* Pd$_2$As (space group #36): r2SCAN Fermi-level density of states 0.28 per eV per atom
* Rb$_4$PuO$_4$ (space group #12): r²SCAN+rVV10 Fermi-level density of states 0.096 per eV per atom